Calculated properties

Formula; System; Theory; Remark; Result
2-atom Ti cluster on bare NiSi(010), in the setting Pnma, whose b is the shortest axis; putative global minimum, including any reaction with the surface; RPBE; "the same calculation in r2SCAN+rVV10 missed its lab check; may include a change of the surface itself; it reacts with the surface, and a lower structure may well be missing; the thin slab distorts; the surface is metastable, as it has a lower form"; "binding energy per atom against isolated adatoms (positive if bound) 0.11 eV; energy per atom relative to the bulk metal -0.62 eV; binding energy per atom against free atoms (positive if bound) 5.43 eV"
2-atom Pd cluster on Ru(0001), with a full layer of H in fcc hollows; putative global minimum, including any reaction with the surface; r²SCAN+rVV10; "this method missed its lab check; it reacts with the surface, and a lower structure may well be missing"; "binding energy per atom against isolated adatoms (positive if bound) 0.35 eV; binding energy per atom against free atoms (positive if bound) 3.75 eV"